Formula, Space group, Case, Theory, Remark, Result
bare ZnS(110) (zinc-blende phase), -, "etch step *Zn + *SH + HCl(g) → *Zn-Cl + H2S(g) (HCl turning SH into H2S; once the site has reacted with 1 HCl), 1.22 nm² slab cell", HSE06-D3(BJ)//r²SCAN+rVV10, not checked against measurements; a barrierless path may exist; a better way to the gas may need less; a higher saddle may lie on the way, "overall barrier (largest rise from any state to a later one, desorption included) 1.09 eV"
the reaction SiH3CH3* → CH3* + SiH3* on Si-terminated CoSi2(111) precovered with 1.8 PF3 per nm², -, 1.12 nm² cell, r²SCAN+rVV10//rev-vdW-DF2, the same calculation in rev-vdW-DF2 missed its lab check on clean surfaces' barriers, "activation barrier from the adsorbed reactant 1.64 eV; reverse activation barrier from the separately adsorbed products 2.48 eV; energy of the transition state relative to the gas-phase reactant 1.32 eV; energy of the transition state less that on the clean surface, both relative to the gas -0.06 eV"
Co(CH₂CHCH₂)(CO)₃ adsorbate on the CoSi(100) slab with mixed Co–Si termination and a pre-existing I adlayer of 5.1 atoms/nm², -, slab cell with a surface area of 1.56 nm², rev-vdW-DF2, this method missed its lab check on clean surfaces, adsorption energy (negative if bound) -0.38 eV
α-quartz GeO₂, -, "substitutional F on the O site adjacent to substitutional Y on the Ge site, ground-state configuration in each charge state", DFT-r2SCAN, the supercell may bias an open shell's anisotropy; not checked against measurements, "slope of the formation energy with tensile biaxial strain in the (001) plane (charge +1, Fermi level at the valence band top) -53 meV/%; slope of the formation energy with tensile strain under uniaxial stress along [100] (charge +1, Fermi level at the valence band top, minimum over orientations) -55 meV/%; slope of the formation energy with tensile strain under uniaxial stress along [100] (charge +1, Fermi level at the valence band top, maximum over orientations) 25 meV/%"
bare Rh(111) surface, -, "C atom (in CH3; bonded to 3 H, and to 3 Rh of the surface) of the adsorbed product of the step NMe2* → NMe* + CH3* (earlier: NMe2 is adsorbed alone), at a coverage of 1.01/nm²", RPBE ΔSCF on r²SCAN+rVV10 geometries, not checked against measurements; the product may have lower forms, "core-level C 1s binding-energy shift (relative to C bonded to 3 H and N in gaseous HNMe2, after adding the adsorbate-free surface's work function) -2.27 eV"
gas-phase ion-pair formation e⁻ + As(NH2)(OtBu)2 → As(NH2)(OtBu)⁺ + OtBu⁻ + e⁻, -, -, B2GP-PLYP-D3(BJ)//ωB97X-D3(BJ), not checked against measurements, thermochemical threshold energy at 0 K 7.74 eV
OsAl, Pm-3m, "interstitial Br, under 1 bar each of HBr and H2, if no compound forms", RPBE on rescaled r²SCAN geometries, "not checked against measurements; the small cell strains the interstitial, raising its energy", log10 of the solubility in Br atoms per host atom (100 °C) -123.2; log10 of the solubility in Br atoms per host atom (400 °C) -70.7; log10 of the solubility in Br atoms per host atom (800 °C) -46.3
amorphous In-Ga-Zn oxide (In:Ga:Zn = 1:1:4), -, "O atom (bonded to 1 In and 3 Zn; 3.80 Å from the defect) at an O vacancy (charge 0; the missing O was bonded to 2 In and 2 Zn; nearest metals In at 1.5 Å, Zn at 1.8 Å, Zn at 2.2 Å, Ga at 3.0 Å and In at 3.1 Å)", DFT-r2SCAN, not checked against measurements; a learned potential made the glass; with the core hole its sign may differ, initial-state O 1s binding-energy shift (relative to its element's mean in the defect-free film) -0.04 eV; initial-state O 1s binding-energy shift (relative to the same atom without the defect) 0.27 eV
a-In-Zn-O (cation ratio In:Zn = 1:2), -, "O atom (neighbours Zn at 2.02 Å (which has 4 O), Zn at 2.06 Å (4 O), Zn at 2.08 Å (4 O), In at 2.13 Å (5 O); 2.32 Å from the defect) at an O vacancy (charge +2; the missing O was bonded to 3 In and 2 Zn; nearest metals Zn at 2.2 Å, In at 2.4 Å, In at 2.4 Å, Zn at 2.4 Å and In at 2.6 Å), spectral broadening 1 eV, measured ZnO peak used as the energy calibration standard", LAK with a full core hole on r²SCAN geometries, not checked against measurements; a learned potential made the glass, peak cross-section of the O K-edge absorption (1st of 2 peaks) 1.26 Mb; peak cross-section of the O K-edge absorption (2nd of 2 peaks) 0.54 Mb
amorphous In-Ga-Zn oxide (In:Ga:Zn = 2:3:1), -, "Ga atom (bonded to 4 O; 2.32 Å from the defect) at an O vacancy (charge +2; the missing O was bonded to 1 In and 2 Ga; nearest metals In at 2.0 Å, Ga at 2.3 Å, Ga at 2.5 Å, Ga at 3.5 Å and Ga at 3.7 Å)", DFT-r2SCAN, such values missed their lab check; a learned potential made the glass; includes a lasting rearrangement of the glass, quadrupole coupling C_Q of ⁷¹Ga 24.7 MHz; field-gradient asymmetry η 0.77
HfZrO4, Pc, "W on Hf's site next to interstitial H, polar orthorhombic phase, Hf and Zr in alternate (001) planes, charge +1, spin 1, about C1 symmetry, nucleus: W with 7 O at 2.03 to 2.21 Å and 1 H at 2.41 Å, part of the defect and with the most spin", PBEsol on HSE06 geometries, "transition-metal guests' couplings missed their lab check; much of the isotropic part may be the PAW potential's error; the PAW potential made test molecules' isotropic parts too large; the orbital term is left out, and may be large; the isotropic part lacks core polarization", isotropic ¹⁸³W hyperfine coupling a -116 MHz
Si(110)–SiO₂ interface, -, Si atom (bonded to 1 B at 2.07 Å and 3 Si at 2.36 to 2.40 Å; bonded to the added B; 0.8 Å into the Si from the interface) at a Si dangling bond (backed by two O and one Si) with B in place of the Si (charge 0; 1.0 Å into the amorphous SiO2 from the interface) in a stack, HSE06 ΔSCF, atoms' shifts narrowly missed their lab check; one small model of the interface; the frozen core made Si's shifts 12% too large in test molecules, core-level Si 2p binding-energy shift (relative to the same atom without the defect) 0.07 eV
orthorhombic Ni₂Si, Pnma, "vacancy-assisted Mn migration, at a Ni lattice site with a paired Ni vacancy, cell axes ordered b < a < c", optB86b-vdW on r²SCAN geometries, not checked against measurements, solute-vacancy binding energy (positive if they attract) 0.17 eV
the reactant complex of the gas-phase reaction Hf(CH3O)(MeCp)2(CH3) + Si(O)(OSiH3)2 → Hf(OSi(OSiH3)2(cyclo[C(CH3)CHCHCHCH]))(CH3O)(MeCp)(CH3), -, "singlet; second reactant: a molecular model of a silanone, which is an Si=O; surface modeled: silica", PW6B95-D3(BJ)//ωB97X-D3(BJ), not checked against measurements, enthalpy at 298 K relative to the separated reactants -38.4 kJ/mol
zinc-blende InP, -, "In monovacancy adjacent to a H interstitial defect, charge -1, spin 1/2, about Cs symmetry, nucleus: P with 4 In at 2.56 to 2.57 Å, 4.05 Å from the atom with the most spin", PBEsol on HSE06 geometries, the isotropic part lacks core polarization; in a test radical the isotropic part was over 25% off the all-electron value, isotropic ³¹P hyperfine coupling a 26.1 MHz; axial ³¹P hyperfine coupling b (A∥ = a + 2b) 16.6 MHz
gaseous MoO(Me-amd), -, "name: (N,N'-dimethylacetamidinato)oxomolybdenum", binary-encounter-Bethe (BEB) theory on G0W0 levels//ωB97X-D3(BJ), not checked against measurements, peak total electron-impact ionization cross section 22.9 Å²; electron energy at the peak of the ionization cross section 76 eV